Simulation summary

With HISS, we obtain for a Si vacancy near the interface of nitrided SiO2 on the polar faces of 4H-SiC (3.8 Å into the 4H-SiC from interface 2, the C face, (000-1), of 4H-SiC against nitrided SiO2, at a site bonded to 4 C) (remark: one site in one model; the same calculation in HSE06 missed its lab check) a -1/-2 trap level above the valence band edge of 4H-SiC of 2.83 eV and a -2/-3 trap level above the valence band edge of 4H-SiC of 3.28 eV.